formula & symmetry & case & method & result & expt. \\
\hline
monoclinic Sr$_3$V$_3$Mo$_4$S$_{14}$F$_3$ & Pm & non-spin-polarized & r²SCAN & calculated density 4.12 g cm⁻³; energy of cohesion 4.84 eV atom⁻¹ & - \\
orthorhombic cesium manganese oxide Cs$_3$MnO$_4$ & Pnma & - & r²SCAN+U & calculated density 4.71 g cm⁻³; energy relative to the most stable decomposition products 7 meV per atom & - \\
tetragonal TiPt$_5$Hg$_2$ intermetallic & P4/mmm & - & r²SCAN & calculated density 18.08 g cm⁻³; energy relative to the most stable decomposition products 62 meV per atom; energy of cohesion 4.72 eV atom⁻¹; electronic DOS g(E$_F$) 0.19 per eV per atom & - \\
rhombohedral HgGa$_2$Si$_2$Se$_2$ & R-3m & - & r²SCAN+rVV10 & calculated density 5.32 g cm⁻³; energy relative to the most stable decomposition products 38 meV per atom; energy of cohesion 3.47 eV atom⁻¹ & - \\
perovskite CaCoH$_3$ & - & - & r²SCAN & calculated density 3.87 g cm⁻³; energy relative to the most stable decomposition products 5 meV per atom; energy of cohesion 3.28 eV atom⁻¹ & - \\
KLiBaMgP2 & Pmma & - & r²SCAN & calculated density 2.87 g cm⁻³; energy of cohesion 3.01 eV atom⁻¹ & - \\
orthorhombic hafnium tin oxide HfSnO$_4$ & Cmmm & - & r²SCAN & calculated density 8.09 g cm⁻³; energy relative to the most stable decomposition products 26 meV per atom; energy of cohesion 6.31 eV atom⁻¹ & - \\
hexagonal NdBN$_3$H$_3$ & P6$_3$/m & - & r²SCAN+rVV10 & calculated density 3.90 g cm⁻³; energy relative to the most stable decomposition products 36 meV per atom & - \\
K2Cu3(SeO3)4 & P-1 & - & r²SCAN+U & calculated density 4.26 g cm⁻³; energy relative to the most stable decomposition products 12 meV per atom & - \\
trigonal manganese palladium oxide Mn$_2$PdO$_6$ & P-31m & - & r²SCAN+U & calculated density 6.04 g cm⁻³; energy relative to the most stable decomposition products 51 meV per atom & - \\
cubic Dy$_3$Mg$_{13}$ intermetallic & Pm-3m & - & GGA-PBEsol & calculated density 3.54 g cm⁻³; electronic DOS g(E$_F$) 0.52 per eV per atom & - \\
Nb2V2O5 & C2/m & - & r²SCAN+U & calculated density 6.11 g cm⁻³; energy relative to the most stable decomposition products 102 meV per atom; electronic DOS g(E$_F$) 0.32 per eV per atom & - \\
rhombohedral SrMn(CO$_3$)$_2$ & R-3c & - & r²SCAN+U & calculated density 3.58 g cm⁻³; energy relative to the most stable decomposition products 21 meV per atom & - \\
MgGa2Se2Br2 & R-3m & - & r²SCAN+rVV10 & calculated density 4.49 g cm⁻³; energy relative to the most stable decomposition products 5 meV per atom; energy of cohesion 3.44 eV atom⁻¹ & - \\
cubic Ag$_3$Sn$_2$Si$_3$P$_6$ & I-43m & - & r²SCAN & calculated density 4.90 g cm⁻³; energy relative to the most stable decomposition products -49 meV per atom; energy of cohesion 3.70 eV atom⁻¹ & - \\
monoclinic strontium gold silicide Sr$_3$AuSi$_3$ & C2/m & - & revTPSS & calculated density 4.92 g cm⁻³; electronic DOS g(E$_F$) 0.42 per eV per atom & - \\
SrPbTi2S6 & P21/m & - & r²SCAN & calculated density 4.51 g cm⁻³; energy relative to the most stable decomposition products 19 meV per atom; energy of cohesion 4.68 eV atom⁻¹ & - \\
orthorhombic Ag$_2$HPO$_4$ & Pmn2$_1$ & - & r²SCAN & calculated density 5.20 g cm⁻³; energy relative to the most stable decomposition products 56 meV per atom; energy of cohesion 4.16 eV atom⁻¹ & - \\
Tm3Pt4 & R-3 & - & r²SCAN & calculated density 15.63 g cm⁻³; energy relative to the most stable decomposition products -8 meV per atom; electronic DOS g(E$_F$) 0.32 per eV per atom & - \\
Ta4NiC4 & I4/m & - & GGA-PBEsol & calculated density 13.05 g cm⁻³; energy relative to the most stable decomposition products 162 meV per atom; electronic DOS g(E$_F$) 0.31 per eV per atom & - \\
CaLa3Rh4O14 & Pmma & - & r²SCAN & calculated density 6.49 g cm⁻³; energy relative to the most stable decomposition products 22 meV per atom; energy of cohesion 5.54 eV atom⁻¹; electronic DOS g(E$_F$) 0.19 per eV per atom & - \\
BiRhTe & P213 & - & r²SCAN+rVV10 & calculated density 10.45 g cm⁻³; energy relative to the most stable decomposition products -80 meV per atom; energy of cohesion 4.06 eV atom⁻¹ & BiRhTe (pyrite type): density = 10.61 g/cm³ (298 K, X-ray density) \\
K4PbGe3 & P-4b2 & - & r²SCAN & calculated density 3.59 g cm⁻³; energy relative to the most stable decomposition products 20 meV per atom; energy of cohesion 2.52 eV atom⁻¹ & - \\
monoclinic CuAuAs$_2$Te$_2$ & P2$_1$/c & - & r²SCAN+rVV10 & calculated density 7.70 g cm⁻³; energy relative to the most stable decomposition products 29 meV per atom; energy of cohesion 3.18 eV atom⁻¹ & - \\